When triclinic TiCCl$_{5}$F$_{3}$ (No. 2) is calculated with r2SCAN+rVV10, the E$_{form}$ is -1.7 eV atom⁻¹.

When Pb2ZnWO6 (R3) is calculated with r2SCAN+rVV10, the E$_{form}$ is -1.8 eV atom⁻¹.

When tetragonal CeCr$_{2}$Si$_{2}$C (No. 123) is calculated with GGA-PBE, the E$_{form}$ is -0.5 eV atom⁻¹.

We ran r²SCAN on TaW2Ga (Fm-3m) and found that its E$_{form}$ is 0.3 eV atom⁻¹.